rhombohedral ordered Hf0.75Ti1.25C (R3m, rhombohedral) | r2SCAN meta-GGA | D_calc 7.80 g/cm^3 | E_compound − E_competing phases 36 meV/atom | cohesive energy of the solid 6.81 eV per atom | density of states at the Fermi energy 0.35 per eV per atom
orthorhombic Nb3BeC (Cmcm, orthorhombic) | r2SCAN meta-GGA | D_calc 7.22 g/cm^3 | E_compound − E_competing phases -11 meV/atom | cohesive energy of the solid 6.58 eV per atom | density of states at the Fermi energy 0.46 per eV per atom
Ge2Si2O7 (C2/c) | r2SCAN meta-GGA | D_calc 3.08 g/cm^3 | E_compound − E_competing phases 74 meV/atom | cohesive energy of the solid 5.68 eV per atom
cubic Hf2ReZn (Fm-3m, cubic) | r2SCAN meta-GGA | D_calc 14.29 g/cm^3 | E_compound − E_competing phases 53 meV/atom | cohesive energy of the solid 5.77 eV per atom | density of states at the Fermi energy 0.44 per eV per atom
Ti6AgIn (P4/mmm) | r2SCAN meta-GGA | D_calc 5.99 g/cm^3 | cohesive energy of the solid 4.22 eV per atom | density of states at the Fermi energy 0.434 per eV per atom
hexagonal Ta4Ni3B2 (P-62m, hexagonal) | r2SCAN meta-GGA | D_calc 13.38 g/cm^3 | E_compound − E_competing phases 426 meV/atom | cohesive energy of the solid 6.60 eV per atom | density of states at the Fermi energy 0.64 per eV per atom
cubic Hf2OsZn (Fm-3m, cubic) | DFT (PBEsol) | D_calc 14.81 g/cm^3 | E_compound − E_competing phases 77 meV/atom | density of states at the Fermi energy 0.46 per eV per atom
orthorhombic CdZnOS (Pca21, orthorhombic) | r2SCAN meta-GGA | D_calc 5.59 g/cm^3 | E_compound − E_competing phases 76 meV/atom | cohesive energy of the solid 3.23 eV per atom
hexagonal Ti6Ga3N2 (P63/mcm, hexagonal) | r2SCAN meta-GGA | D_calc 5.55 g/cm^3 | E_compound − E_competing phases 118 meV/atom | cohesive energy of the solid 5.19 eV per atom | density of states at the Fermi energy 0.65 per eV per atom
corundum-type Ti2O3 (R-3c, rhombohedral) | r2SCAN meta-GGA | D_calc 4.63 g/cm^3 | E_compound − E_competing phases -21 meV/atom | cohesive energy of the solid 6.74 eV per atom | density of states at the Fermi energy 0.22 per eV per atom; vs lab value: density = 4.486 g/cm³ (298 K), cohesive energy = 6.641 eV per atom (heats of formation)
NbW9 (R-3m) | r2SCAN meta-GGA | D_calc 18.05 g/cm^3 | E_compound − E_competing phases 1 meV/atom | cohesive energy of the solid 7.84 eV per atom | density of states at the Fermi energy 0.35 per eV per atom
monoclinic W5O12 (P21, monoclinic) | r2SCAN meta-GGA | D_calc 9.64 g/cm^3 | E_compound − E_competing phases 110 meV/atom | cohesive energy of the solid 6.46 eV per atom | density of states at the Fermi energy 0.20 per eV per atom
cubic Ti6IrGa (Pm-3, cubic) | DFT (PBEsol) | D_calc 7.39 g/cm^3 | E_compound − E_competing phases 13 meV/atom | density of states at the Fermi energy 1.56 per eV per atom
cubic Y4RuAs3 (Pm-3m, cubic) | r2SCAN meta-GGA | D_calc 5.79 g/cm^3 | E_compound − E_competing phases 299 meV/atom | cohesive energy of the solid 5.07 eV per atom | density of states at the Fermi energy 0.81 per eV per atom
hexagonal Ta2Nb10SnC4P7 (P-6m2, hexagonal) | r2SCAN meta-GGA | D_calc 7.89 g/cm^3 | E_compound − E_competing phases 52 meV/atom | cohesive energy of the solid 6.60 eV per atom | density of states at the Fermi energy 0.37 per eV per atom
WC-type ZrTe | r2SCAN meta-GGA | D_calc 7.49 g/cm^3 | E_compound − E_competing phases -26 meV/atom | cohesive energy of the solid 5.02 eV per atom | density of states at the Fermi energy 0.12 per eV per atom
Fe2CoB2 (P4/mbm) | r2SCAN meta-GGA | D_calc 7.36 g/cm^3 | cohesive energy of the solid 5.52 eV per atom | density of states at the Fermi energy 0.511 per eV per atom
tetragonal ScZrOs2 (P4/mmm, tetragonal) | r2SCAN meta-GGA | D_calc 12.64 g/cm^3 | E_compound − E_competing phases 11 meV/atom | cohesive energy of the solid 6.99 eV per atom | density of states at the Fermi energy 0.43 per eV per atom
tetragonal Ta4NiP (I422, tetragonal) | r2SCAN meta-GGA | D_calc 14.62 g/cm^3 | E_compound − E_competing phases 9 meV/atom | cohesive energy of the solid 7.27 eV per atom | density of states at the Fermi energy 0.50 per eV per atom
BiGaGe10O24 (Cmm2) | r2SCAN meta-GGA | D_calc 6.60 g/cm^3 | E_compound − E_competing phases 37 meV/atom | cohesive energy of the solid 4.84 eV per atom
rhombohedral Al13Ti3O21 (R-3, rhombohedral) | r2SCAN meta-GGA | D_calc 4.16 g/cm^3 | cohesive energy of the solid 6.36 eV per atom | density of states at the Fermi energy 0.065 per eV per atom
orthorhombic ordered InBr0.5Cl0.5 (Amm2, orthorhombic) | r2SCAN+rVV10 | D_calc 4.82 g/cm^3 | E_compound − E_competing phases 11 meV/atom | cohesive energy of the solid 2.89 eV per atom
Sc3MgO (Pm-3m) | r2SCAN meta-GGA | D_calc 3.24 g/cm^3 | E_compound − E_competing phases -21 meV/atom | cohesive energy of the solid 4.65 eV per atom | density of states at the Fermi energy 0.52 per eV per atom
rhombohedral Hf5ZnB8 (R-3m, rhombohedral) | r2SCAN meta-GGA | D_calc 11.08 g/cm^3 | cohesive energy of the solid 6.85 eV per atom | density of states at the Fermi energy 0.153 per eV per atom